Simulation summary

At the v2-sregTM level, CSiTiV (Pmm2, No. 25) shows a density of states within about 0.4 eV of the Fermi energy of 0.634 states/eV per atom.